{"compound": "CsGaHP₃O₁₀", "space_group": "No. 5", "method": "DFT (r2SCAN)", "formation energy per atom [eV atom⁻¹]": -2.27}